Simulation summary

* Mg₂Y₃Sc (space group P4/mmm), V_Y (q = 0) (next to 8 Mg and 6 Y), simulation box of 54 atoms: WC density of states within about 0.4 eV of the Fermi energy 1.385 states/eV per atom
* TiV₂MoN₄ (space group P3m1), v_V (q = 0) (site 2 of 2), simulation box of 32 atoms: DFT-r2SCAN density of states within about 0.4 eV of the Fermi energy 0.377 states/eV per atom
* PdNi₂Ge₄ (space group R-3m), Pt_Ni, substituted fraction x = 1/8: HSE12s density of states within about 0.4 eV of the Fermi energy 0.271 states/eV per atom
* Fe3Pd5 (space group Cmmm): DFT-r2SCAN density of states within about 0.4 eV of the Fermi energy 0.692 states/eV per atom, spin polarization near E_F -62.39 %, maximum spin magnetic moment on a single atom 3.450 Bohr magnetons
* Hf₃ZrTiSe₉Cl, free-standing 2D crystal, pair in the middle configuration: DFT-HSE06 density of states within about 0.4 eV of the Fermi energy 0.240 states/eV per atom
* ZrPtPd₂ (space group P4/mmm), Pd_Zr (q = 0), simulation box of 32 atoms: SCAN+rVV10 (remark: doubtful: the average over energy may be far from the value at the Fermi level itself, and can even change the other way) density of states within about 0.4 eV of the Fermi energy 0.436 states/eV per atom
* Pd₆BiO₈ (space group Fm-3m), V_Pd (q = 0), simulation box of 30 atoms: MS1 density of states within about 0.4 eV of the Fermi energy 0.307 states/eV per atom
* Cr₅Te₆Se₂ (space group C2/m), Te_Cr (q = 0) (next to 2 Se and 4 Te), simulation box of 26 atoms: r²SCAN+SOC density of states within about 0.4 eV of the Fermi energy 0.259 states/eV per atom, net spin magnetization integrated over the cell 26.55 Bohr magnetons, maximum spin magnetic moment on a single atom 3.357 Bohr magnetons, magnitude of the largest atomic orbital magnetic moment 0.033 Bohr magnetons
* Nb₃Au (space group Pm-3n): HSE12 density of states within about 0.4 eV of the Fermi energy 0.978 states/eV per atom
* Ca₂Pt₃Zn (space group R-3m), Hᵢ (q = 0), simulation box of 24 atoms: DFT-HSE06 density of states within about 0.4 eV of the Fermi energy 0.256 states/eV per atom
* MgLa₂Sn₈ (space group Cmmm), Sb_Sn (site 2 of 3), substituted fraction x = 1/24: AM05 density of states within about 0.4 eV of the Fermi energy 0.540 states/eV per atom
* gold (Au) (space group R-3m), V_Au (q = 0), simulation box of 27 atoms: DFT-r2SCAN (remark: doubtful) density of states within about 0.4 eV of the Fermi energy 0.244 states/eV per atom
* MnAl₁₂ (space group Im-3), Zn_Al, substituted fraction x = 1/24: HISS density of states within about 0.4 eV of the Fermi energy 0.232 states/eV per atom
* Ni₄Co₈Pd₃Pt (space group P3m1): HSE12s density of states within about 0.4 eV of the Fermi energy 0.264 states/eV per atom, spin polarization near E_F 5.39 %, maximum spin magnetic moment on a single atom 2.352 Bohr magnetons
* GaBPSb (space group Cm), S_Sb (site 3 of 3), substituted fraction x = 1/6: DFT-HSE06 density of states within about 0.4 eV of the Fermi energy 0.119 states/eV per atom
* SrInB₂O₆ (space group R-3): optPBE-vdW density of states within about 0.4 eV of the Fermi energy 0.468 states/eV per atom
* LaY₃Te₄O₄ (space group C2): DFT-PBEsol density of states within about 0.4 eV of the Fermi energy 0.222 states/eV per atom, ΔE_mix vs. Cmce LaTeO and Cmce YTeO 5.889 meV/atom
* Ca₂Pd₃AuAl₄ (space group P-4m2): DFT-HSE06 density of states within about 0.4 eV of the Fermi energy 0.403 states/eV per atom
* Sr₃ZrFe₂O₉ (space group P-3m1), Mn_Fe, substituted fraction x = 1/6: DFT-PBEsol density of states within about 0.4 eV of the Fermi energy 0.295 states/eV per atom, spin polarization near E_F -45.73 %, net spin magnetization integrated over the cell 14.18 Bohr magnetons, maximum spin magnetic moment on a single atom 2.366 Bohr magnetons
* WSnS₂Te₂ (space group Cm): rVV10 density of states within about 0.4 eV of the Fermi energy 0.478 states/eV per atom
* Cr₂Ga (space group I4/mmm): DFT-r2SCAN density of states within about 0.4 eV of the Fermi energy 0.721 states/eV per atom
* Co₃Al₄ (space group R3m), Ni_Co (site 3 of 3), 8.33% Ni doping: DFT-PBEsol density of states within about 0.4 eV of the Fermi energy 0.765 states/eV per atom, spin polarization near E_F -33.73 %, net spin magnetization integrated over the cell 10.89 Bohr magnetons, maximum spin magnetic moment on a single atom 1.365 Bohr magnetons
* WMo₉Ge₆ (space group C2): BEEF-vdW density of states within about 0.4 eV of the Fermi energy 0.699 states/eV per atom
* ZrTiSe₄ (space group P2/m), W_Zr, substituted fraction x = 1/4: DFT-HSE06 density of states within about 0.4 eV of the Fermi energy 0.269 states/eV per atom
* Ta₃WO₆ (space group R3), Mo_Ta (site 3 of 3), substituted fraction x = 1/12: DFT-r2SCAN (remark: doubtful: the cells may differ in a second way, such as a distortion that only some of them made, so their differences needn't come from the stated change) density of states within about 0.4 eV of the Fermi energy 0.305 states/eV per atom
* ZrNi₆Si₄ (space group P-6m2): DFT-HSE06 (remark: doubtful: the average over energy may be far from the value at the Fermi level itself, and can even change the other way) density of states within about 0.4 eV of the Fermi energy 0.350 states/eV per atom
* In₄NP₂As (space group Pmm2), C_N, substituted fraction x = 1/4: DFT-r2SCAN density of states within about 0.4 eV of the Fermi energy 0.171 states/eV per atom
* TiIrCo₄ (space group F-43m), Fe_Co, substituted fraction x = 1/16: DFT-PBEsol density of states within about 0.4 eV of the Fermi energy 1.205 states/eV per atom, spin polarization near E_F -47.98 %, net spin magnetization integrated over the cell 24.21 Bohr magnetons, maximum spin magnetic moment on a single atom 2.297 Bohr magnetons
* PtNi₃ (space group I4/mmm), V_Pt (q = 0), simulation box of 32 atoms: r²SCAN+rVV10 density of states within about 0.4 eV of the Fermi energy 1.049 states/eV per atom, spin polarization near E_F -72.34 %, net spin magnetization integrated over the cell 21.94 Bohr magnetons, maximum spin magnetic moment on a single atom 0.899 Bohr magnetons
* YCo2In (space group Pmma), Cd substituting for In, 1 in 8: DFT-r2SCAN density of states within about 0.4 eV of the Fermi energy 0.671 states/eV per atom, spin polarization near E_F -32.25 %, net spin magnetization integrated over the cell 26.22 Bohr magnetons, maximum spin magnetic moment on a single atom 1.905 Bohr magnetons
* YScCu₂Ga₂ (space group P-3m1), Al_Ga, substituted fraction x = 1/12: DFT-HSE06 density of states within about 0.4 eV of the Fermi energy 0.368 states/eV per atom
* TiTaGe (space group P31m): DFT-HSE06 density of states within about 0.4 eV of the Fermi energy 0.540 states/eV per atom